Simulation summary

amorphous phase of InGaZnO4 (3 K/ps quench), Ga atom (bonded to 4 O; 3.55 Å from the defect) at an O vacancy holding one H (charge +1; as H on metal; the missing O was bonded to 3 In and 1 Zn; nearest metals Zn at 2.0 Å, In at 2.0 Å, In at 2.7 Å, In at 3.1 Å and Ga at 3.3 Å) / r²SCAN (remark: not checked against measurements; a learned potential made the glass; without the cell's charged background, about 0.2 eV higher per unit of positive charge; with the core hole its sign may differ) / initial-state Ga 1s binding energy relative to the average for gallium in the defect-free film: -0.10 eV / defect-induced initial-state shift in the Ga 1s binding energy of the same atom: 0.01 eV